DFT results

B3LYP-D4/C-PCM with no outer waters predicts that [Sn(C6H6O7)(H2O)](aq) (distorted seesaw, singlet, ligand bound by 1 alcohol OH and 2 carboxyl O, protonated at carboxyl O and coordinated alcohol O; ligand, in any protonation state: citrate) has a shortest Sn–O bond distance to the ligand's carboxyl O of 2.178 Å, a d_max(Sn–O_carboxyl) of 2.200 Å, a bond length from Sn to the ligand's alcohol OH of 2.381 Å and a Sn–OH2 bond length of 2.485 Å.